At the RPBE-D3(0) on r2SCAN+rVV10 geometries level, one N₂ molecule on free-standing monolayer 1H-MoS₂, one-ring hole (three Mo plus three S columns) (chemisorbed) (remark: one such state, which may not be the lowest) shows a largest counter-aligned local moment, magnitude within its PAW sphere of 0.43 Bohr magnetons and a maximum atomic magnetic moment, absolute value integrated over the PAW sphere of 0.43 Bohr magnetons.

According to HSE06-D3(BJ) on r2SCAN+rVV10 geometries, one N atom on isolated single-layer graphene with a 6-atom vacancy of one ring (at the landing position) has a largest counter-aligned local moment, magnitude within its PAW sphere of 0.58 Bohr magnetons and a maximum atomic magnetic moment, absolute value integrated over the PAW sphere of 0.58 Bohr magnetons.